With PET-OMat-S (machine-learned potential), we obtain for intermetallic Ir2Cu2Ag [C2/m] a VRH shear modulus G of 76.99 GPa, an E_VRH of 201.9 GPa, a Poisson's ratio νH in the Hill approximation of 0.311, a vL (polycrystal) of 4.407 km s⁻¹, a transverse sound velocity vt of the polycrystalline aggregate of 2.307 km s⁻¹ and a Debye characteristic temperature from elastic data of 317.1 K.
With hybrid DFT (HSE06), we obtain for Cd3Zn2Se2Te3 [R3m] ((0001)-plane biaxial strain: +1.5%) a frequency of the lowest Γ-point optical mode (negative values denote imaginary frequencies) of 25.37 cm⁻¹.
With DD-RSH-CAM, we obtain for AsSeCl [P21/m] a calculated band-gap energy of 1.67 eV.
Calculations on HfCr2SiC4 [P3m1] with DFT (PBEsol) yield a V/N of 11.3 Å^3/atom.